DFT results

Q: What does r²SCAN+rVV10 give for the coincidence interface of tetragonal WSi2(110) with N-terminated TiN(111) (matched at 4:9 surface cells, rotated by 0.2°, TiN strained by 1.2% and 0.4%) (remark: not checked against measurements; an idealized interface; a lower structure may exist)?
A: The energy per unit area to cleave the WSi$_2$ just behind its interfacial layer is 5.06 J/m2.